Calculated properties

Formula & Symmetry & Functional & Average volume per atom [Å3/atom] \\
\hline
MgHfN2 & R-3m & r2SCAN+rVV10 & 11.1 \\
ordered HfSi0.75Ge0.25 & Pm, no. 6 & DFT-r2SCAN & 17.2 \\